Calculated properties

| Formula | Case | Method | Remark | Result |
|---|---|---|---|---|
| bare Al(100) following oxygen adsorption, 12.6 × 10¹⁴ cm⁻² O added | reaction O(g) → O(surface), 1.27 nm² slab cell | rev-vdW-DF2//r²SCAN+rVV10 | r2SCAN+rVV10 missed its lab check; a rebuilt layer, which a real surface needn't reach | mean reaction energy (from zero up to this coverage) -7.99 eV |
| rearranged, initially bare monoclinic HfO2(001) surface in which 11.4 O atoms per nm² have each been replaced by 2 F | reaction O(surface) + 2 HF(g) → 2 F(surface) + H2O(g), 1.05 nm² slab cell | r²SCAN+rVV10 | not checked against measurements; a rebuilt layer, which a real surface needn't reach | mean reaction energy (from zero up to this coverage) -2.03 eV; mean reaction energy (from 8.5 per nm² up to this coverage) -1.61 eV |